Computed values

[PBEsol on HSE06 geometries] alpha-Al₂O₃ (R3̄c, rhombohedral), Hf_Al-Mg_Al associate, q = +1, S = 1/2, approximately C1 symmetry: spin population summed over all Al atoms = -0.01 electrons, spin population summed over all Hf atoms = 0.00 electrons, spin population summed over all Mg atoms = 0.01 electrons, spin population summed over all O atoms = 1.00 electrons